{"formula": "SrGeF", "sg": "R3̄m", "case": "+4.5% shear deformation between [11̄00] and [112̄0]", "xc": "DSH", "theoretical E_gap [eV]": 1.13}
{"formula": "ZrCr2AlC2", "sg": "P63/mmc", "xc": "PBEsol+DMFT", "theoretical E_gap [eV]": 0.00}
{"formula": "AuPS₂", "sg": "Pm", "xc": "rev-vdW-DF2", "theoretical E_gap [eV]": 0.51}
{"formula": "Sc₃Hf₂ZrRu₃Ir₃", "sg": "Imm2", "case": "(010) plane strained biaxially by -1.5%", "xc": "hybrid DFT (HSE06)", "theoretical E_gap [eV]": 0.00}